First-principles data

hexagonal CaAuAs (space group P-6m2) was studied in DFT (r2SCAN), where its density of states within about 0.2 eV of the Fermi level equals 0.235 states/eV per atom and its mean Fermi velocity equals 4.437 10⁵ m/s.

Within DFT (r2SCAN), La2Pd2Ag (space group Cmmm) (-3% biaxial strain in the (001) plane, other dimensions held) is found to have a density of states within about 0.2 eV of the Fermi level of 0.655 states/eV per atom, an energy relative to the unstrained cell of 24.55 meV/atom and a mean in-plane stress, positive in tension of -5.608 GPa.

Within MGGAC, trigonal Y3PSb2 (space group P-3m1) (+1.5% biaxial strain in the (0001) plane, other dimensions held) is found to have a density of states within about 0.2 eV of the Fermi level of 0.090 states/eV per atom.

Within DFT (r2SCAN), orthorhombic Ta6V2Pd (space group Immm) is found to have a density of states within about 0.2 eV of the Fermi level of 0.831 states/eV per atom.

cubic NbCu7 (space group Fm-3m) (on the lattice of NbCo7) was studied in AM05, where its density of states within about 0.2 eV of the Fermi level equals 0.937 states/eV per atom.

Within TASK, orthorhombic Fe3Ga (space group Immm) is found to have a density of states within about 0.2 eV of the Fermi level of 0.484 states/eV per atom, a mean Fermi velocity of 4.758 10⁵ m/s, a spin polarisation near the Fermi level of -42.35 % and a largest spin moment on one atom of 2.731 μB. Measurements on Fe3Ga (Fm-3m) find an ordered moment of 1.5 μB (for Fe, 298 K, site A).

Within MGGAC, cubic YbPt (space group Pm-3m) (+2.4% biaxial strain in the (111) plane) is found to have a density of states within about 0.2 eV of the Fermi level of 0.298 states/eV per atom and a mean Fermi velocity of 3.716 10⁵ m/s.

C15 ScCo2 was studied in DFT (r2SCAN), where its density of states within about 0.2 eV of the Fermi level equals 0.980 states/eV per atom, its spin polarisation near the Fermi level equals -60.73 % and its largest spin moment on one atom equals 1.504 μB.

orthorhombic RuOCl2 (space group Immm) was studied in HSE06+D3(BJ), where its density of states within about 0.2 eV of the Fermi level equals 0.187 states/eV per atom and its mean Fermi velocity equals 9.355 10⁵ m/s.

Within DFT (r2SCAN), cubic Hf2Co6C (space group Fm-3m) is found to have a density of states within about 0.2 eV of the Fermi level of 0.322 states/eV per atom, a spin polarisation near the Fermi level of -74.24 %, a shear modulus (Hill average) of 113.7 GPa, a Young's modulus (Hill average) of 292.9 GPa, an elastic constant C11 of 351.2 GPa and an elastic constant C12 of 170.2 GPa.

Within DFT (r2SCAN), body-centered cubic tin is found to have a density of states within about 0.2 eV of the Fermi level of 0.553 states/eV per atom, a mean Fermi velocity of 15.48 10⁵ m/s and an energy relative to the diamond structure of 247.6 meV/atom.

Within DFT (PBEsol), orthorhombic PdAg2Se (space group Cmcm) (-2.25% biaxial strain in the (001) plane, other dimensions held) is found to have a density of states within about 0.2 eV of the Fermi level of 0.145 states/eV per atom, an energy relative to the unstrained cell of 14.25 meV/atom and a mean in-plane stress, positive in tension of -6.161 GPa.